## orthorhombic ordered HgS₀.₂₅Se₀.₇₅ [Amm2, #38]
r2SCAN results
calculated band gap: 0.0 eV

## trigonal ordered Sn₀.₅₆₂₅Si₀.₄₃₇₅ [P3m1, #156], external pressure of 4 GPa
SCAN results
average DOS within approximately ±0.4 eV of the Fermi level: 0.159 states/eV per atom

## rhombohedral CNNaO [R3m, #160], -1.2% (0001) biaxial strain
HSE06 results
calculated smallest valence-to-conduction band gap at the same k-point: 6.077 eV

## trigonal PtSSe [P3m1, #156], -1.5% (0001) biaxial strain
r²SCAN+rVV10 results
calculated band gap: 0.5 eV